First-principles data

Calculations on a single Ru adatom on Mo(110) with Ta in a quarter of its top layer with r2SCAN+rVV10 (remark: the added element's arrangement is assumed) yield a distance to the nearest Mo atom (at its lowest site) of 2.38 Å, a height above the clean surface's outermost atom (at its lowest site) of 1.72 Å, a Bader charge (at its lowest site) of -0.69 e and a magnitude of its Hirshfeld spin moment (at its lowest site) of 0.00 μB.